First-principles data

GaN, Fe-F pair (Fe$_{\mathrm{Ga}}$–F$_{\mathrm{i}}$), spin-5/2 center with charge -1, near-Cs symmetry
functional: PBEsol on HSE06 geometries
net spin on all the F atoms: 0.08 electrons
net spin on all the Fe atoms: 3.87 electrons
net spin on all the Ga atoms: 0.15 electrons
net spin on all the N atoms: 0.90 electrons

monoclinic HfO$_2$ (space group #14), Nb-F pair (Nb$_{\mathrm{Hf}}$–F$_{\mathrm{i}}$), +1 charge state, S = 1/2, symmetry close to C1
functional: PBEsol on HSE06 geometries
net spin on all the F atoms: 0.11 electrons
net spin on all the Hf atoms: -0.01 electrons
net spin on all the Nb atoms: 0.00 electrons
net spin on all the O atoms: 0.91 electrons

ordered Hf$_{0.5}$Zr$_{0.5}$O$_2$ (space group #7), F-W pair (FO–WHf), polar orthorhombic phase, alternating Hf/Zr (001) layers, charge state 0, S = 3/2, O site coordinated by 2 Hf and 1 Zr (average distance 2.11 Å), approximately C1 symmetry
functional: r²SCAN on HSE06 geometries
net spin on all the F atoms: 0.07 electrons
net spin on all the Hf atoms: 0.04 electrons
net spin on all the O atoms: 0.59 electrons
net spin on all the W atoms: 2.14 electrons
net spin on all the Zr atoms: 0.17 electrons